Computed values

We ran DFT (PBEsol) on Mg$_{2}$N$_{2}$O$_{7}$ (C2/m) (remark: without LO-TO splitting) and found that its top zone-centre optical mode is 1207 1/cm.
When a sheet of WSSe is calculated with HSE06@PBE (remark: doubtful), the electron affinity χ is 2.87 eV.